{"formula": "EtSH adsorbed on β-Si3N4(0001) with 6.0 F and 6.0 NH per nm²", "case": "coverage 0.67 per nm², intact", "xc": "r2SCAN+rVV10", "remark": "not checked against measurements", "adsorption energy (negative if bound) [eV]": -0.47}
{"formula": "clean NiAl(110) with adsorbed ZrCl4", "case": "undissociated, 1.08 molecules/nm²", "xc": "r2SCAN+rVV10", "remark": "this method missed its lab check", "adsorption energy (negative if bound) [eV]": -1.73}
{"formula": "OH adsorbed on bare In0.5Ga0.5As(110)", "case": "coverage 0.69 per nm², intact", "xc": "rev-vdW-DF2//r2SCAN+rVV10", "remark": "the same calculation in r2SCAN+rVV10 missed its lab check; the alloy is an ordered stand-in", "adsorption energy (negative if bound) [eV]": -2.66}
{"formula": "NH3 adsorbed on Ir(111) precovered with 5.8 NH per nm²", "case": "1.03 nm² cell", "xc": "r2SCAN+rVV10//rev-vdW-DF2", "remark": "the same calculation in rev-vdW-DF2 missed its lab check on clean surfaces", "adsorption energy E_ads (negative = bound) [eV]": -0.83, "ΔE_ads relative to the clean surface (positive = weaker adsorption) [eV]": 0.64}
{"formula": "MoF6 adsorbed on bare amorphous InGaZnO4", "case": "coverage 0.86 per nm², intact", "xc": "HSE06-D3//r2SCAN+rVV10", "remark": "not checked against measurements; partly dissociated, with a bond stretched by over 18%; one small patch, and a learned potential made the glass; a bond of the surface opens", "adsorption energy (negative if bound) [eV]": -2.57}
{"formula": "tricarbonyl(1,3-cyclohexadiene)ruthenium adsorbed on 4H-SiC(0001), with one OH on each top Si atom", "case": "undissociated, 1.02 molecules/nm²", "xc": "rev-vdW-DF2//r2SCAN+rVV10", "remark": "not checked against measurements; an idealized termination", "adsorption energy (negative if bound) [eV]": -0.50}
{"formula": "Zr(NMe2)4 adsorbed on hydroxylated α-Al2O3(0001), with 15.3 bridging OH per nm²", "case": "undissociated, 0.73 molecules/nm²", "xc": "HSE06-D3//r2SCAN+rVV10", "remark": "not checked against measurements", "adsorption energy (negative if bound) [eV]": -1.63}
{"formula": "SiH4 adsorbed on hydroxylated monoclinic ZrO2(-111), with 4.5 bridging OH per nm²", "case": "coverage 0.75 per nm², intact", "xc": "RPA+rSE@PBEsol//r2SCAN+rVV10", "remark": "not checked against measurements; a bond of the surface opens", "adsorption energy (negative if bound) [eV]": -0.55}
{"formula": "α-quartz SiO2(0001) (9.7 geminal silanols per nm²) with adsorbed H2O", "case": "undissociated, 0.70 molecules/nm²", "xc": "RPA+rSE@PBEsol//r2SCAN+rVV10", "remark": "the same calculation in CCSD(T)-corrected RPA+rSE missed its lab check", "adsorption energy (negative if bound) [eV]": -0.47}
{"formula": "Al(CH3)ClF adsorbed on the Al-terminated (110) surface of γ-TiAl", "xc": "rev-vdW-DF2", "remark": "this method missed its lab check", "adsorption energy E_ads (negative = bound) [eV]": -1.81, "formation energy with Al(s), CH4(g), HCl(g), HF(g) and H2(g) as reference species [eV]": -3.60}
{"formula": "H2* on O-precovered Mo(321), 10.8 O nm⁻²", "case": "1.11 nm² of surface per periodic cell", "xc": "rev-vdW-DF2", "remark": "this method missed its lab check on clean surfaces", "adsorption energy E_ads (negative = bound) [eV]": -0.37}
{"formula": "AlHF2 adsorbed on Al-terminated RuAl(100)", "xc": "RPBE//rev-vdW-DF2", "remark": "the same calculation in rev-vdW-DF2 missed its lab check", "adsorption energy E_ads (negative = bound) [eV]": -1.87, "formation energy relative to Al(s), HF(g) and H2(g) [eV]": -3.95}
{"formula": "surface-bound SiI3OCH3 on silicon-terminated TaSi2(10-12)", "xc": "r2SCAN+rVV10//rev-vdW-DF2", "remark": "the same calculation in rev-vdW-DF2 missed its lab check", "adsorption energy E_ads (negative = bound) [eV]": -0.71, "formation energy against CH4(g), H2O(g), SiH4(g), HI(g) and H2(g) [eV]": -2.49}
{"formula": "H2O adsorption on the bare tetragonal-phase SrTiO3(001) slab, SrO termination", "case": "undissociated, 0.83 molecules/nm²", "xc": "HSE06-D3//r2SCAN+rVV10", "remark": "the real surface's reconstruction is left out; at best metastable, as a reacted form is lower in r2SCAN+rVV10", "adsorption energy (negative if bound) [eV]": -1.11}
{"formula": "CH3CH(CH3)CHC(CH3)CH3_ads on ruthenium (0001)", "xc": "r2SCAN+rVV10//rev-vdW-DF2", "remark": "the same calculation in rev-vdW-DF2 missed its lab check", "adsorption energy E_ads (negative = bound) [eV]": -1.75, "formation energy with CH4(g) and H2(g) as reference states [eV]": 3.99}
{"formula": "BF3 adsorbed on Si(111), with one CH3 on each top Si atom", "case": "coverage 0.87 per nm², intact", "xc": "rev-vdW-DF2//r2SCAN+rVV10", "remark": "not checked against measurements; at best metastable, as a reacted form is lower in r2SCAN+rVV10", "adsorption energy (negative if bound) [eV]": -0.16}